formula; case; functional; remark; result
bulk SnO2 (P42/mnm) in which Hf substitutes for 4.17 mol% of the Sn (dopant density 1.1×10²¹ cm⁻³); periodically doped with neutral impurities, r2SCAN cell parameters from before doping, excluding SOC; LAK on r2SCAN geometries; not checked against measurements; number of mobile carriers per dopant in the bands of the host 0.00
wz-ZnO with a cation-site Cd concentration of 25%; fully relaxed, one Zn36Cd12O48 SQS, lowest unconstrained polarization switching pathway found for 48 f.u.; r2SCAN+rVV10; -; "VTS per cation 25.73 Å3; c/a ratio in the transition-state geometry 1.575; calculated bandgap (at the transition state) 0.79 eV"